Simulation summary

N4 Nb2 S1 Se1 Y2 (P-6m2), carbon replacing nitrogen (3-fold site), 25% C
functional: HSEsol
computed widest DOS gap near the Fermi level EF: 0.398 eV
computed electronic gap between occupied and empty levels: 0.398 eV
net magnetic moment of the simulation cell (spin only): 1 μB
maximum local spin moment: 0.314 μB

Mo1 S8 Sn3 (R-3m), phosphorus replacing sulfur (next to 3 Sn), 1 in 16
functional: LDA
remark: doubtful: it includes the strain energy of another functional's geometry
substitutional energy: 1.56 eV

Al4 As3 Ga1 Sb2 (R3m)
functional: PET-OMat-S (machine-learned potential)
GH: 32.20 GPa
polycrystalline Young's modulus (Hill): 81.08 GPa
elastic stiffness c11: 102.4 GPa
elastic stiffness c12: 33.58 GPa
elastic stiffness c13: 29.37 GPa
elastic stiffness c33: 115.4 GPa

Mg1 N2 Ru1 (R3m)
functional: r2SCAN
electronic density of states near the Fermi level (within about 0.4 eV): 0.505 states/eV per atom